At the SevenNet-l3i5 (machine-learned potential) level, an In substitutional on Mg (site 2 of 3) in Zn2HgMg3S6 [Cm] (1 of 9 replaced) shows an energy of substitution of 1.95 eV.
According to HSE12s, the (100) surface of Pd4Au3Sn [I4/mmm] (10.4 Å film) has a calculated band-gap energy of 0.00 eV.
According to optPBE-vdW, neutral Nb on the vanadium site in Au2VNb2 [I4/mmm] (25-atom supercell, elemental reference states) (remark: doubtful: it includes the strain energy of another functional's geometry) has a defect formation energy of -0.01 eV.
According to DFT (PBEsol), RhCoNb2 [C2/m] (remark: doubtful: the cell and its end members may not have kept one structure) has an alloy formation enthalpy from the Pmma parent compounds NbRh and NbCo of 33.55 meV/atom.
According to HLE16, the (001) surface plane of lanthanum orthoantimonate (LaSbO4) [C2/c] (slab thickness = 10.2 Å) has an IP of 7.43 eV.
According to DFT (PBEsol), neutral Cr on the Sn site in SnCr2ZnO6 [R3] (supercell size: 40 atoms) has a total magnetic moment per cell of 26 μ_B and a maximum atom-resolved spin moment of 2.508 μ_B.
At the PBEsol0 level, Li3AgLu4Te8 [P-3m1] shows a calculated band-gap energy of 2.16 eV.
According to evGW@r2SCAN, ilmenite-type ZnTiO3 [R-3] has a calculated largest gap near E_F of 6.258 eV and a calculated E_LUMO − E_HOMO of 6.258 eV. When ZnTiO3 (R-3) is measured, the band gap is 3.1 eV.
According to DFT (PBEsol), a S substitutional on C in TiHf4C2N3 [Immm] (1 of 6 replaced) has an energy of substitution of 0.64 eV.
According to r2SCAN meta-GGA, the Pd3Pt3Mo(0001) surface [P6_3/m] (slab thickness = 6.7 Å) has a surface formation energy of 1.82 J/m².
According to r2SCAN meta-GGA, the Zn5Pd(010) surface [Amm2] (slab thickness = 5.6 Å) has a surface formation energy of 0.96 J/m².
According to HSE12, AgIrCa2C [P4/mmm] has an electronic density of states near the Fermi level (within about 0.4 eV) of 0.267 states/eV per atom.